DFT results

A Mg–Mn defect pair (Mg(Ga)–Mn(Ga)) in GaN (charge -1, spin 2, about Cs symmetry, nucleus: Ga with 4 N at 1.92 to 1.95 Å, 3.21 Å from the atom with the most spin, mean of 2 alike) was studied in r²SCAN on HSE06 geometries (remark: the isotropic part lacks core polarization; in a test radical the isotropic part was over 25% off the all-electron value), where its isotropic ⁶⁹Ga hyperfine coupling a equals 15.9 MHz and its axial ⁶⁹Ga hyperfine coupling b (A∥ = a + 2b) equals 0.95 MHz.
Within r²SCAN on HSE06 geometries, a Li–S defect pair (Li(Ga)–S(O)) in monoclinic Ga2O3 (charge -1, spin 1/2, on the Ga site with 4 O at a mean 1.84 Å and the O site with 3 Ga at a mean 1.91 Å, about Cs symmetry, nucleus: Ga with 4 O at 1.79 to 1.88 Å, 3.36 Å from the atom with the most spin, mean of 2 alike) (remark: this charge is never the stable one; the isotropic part lacks core polarization; in a test radical the isotropic part was over 25% off the all-electron value) is found to have an isotropic ⁶⁹Ga hyperfine coupling a of -13.4 MHz and an axial ⁶⁹Ga hyperfine coupling b (A∥ = a + 2b) of 0.39 MHz.